Computed values

MoO$_2$Cl$_2$/graphite(0001), coverage 0.77 per nm², intact / r²SCAN+rVV10 / closest nonbonded contact between adsorbate Mo and surface C: 3.85 Å / largest change in d(Mo–O) from the free to the adsorbed molecule: 0.005 Å / largest change in d(Mo–Cl) from the free to the adsorbed molecule: 0.005 Å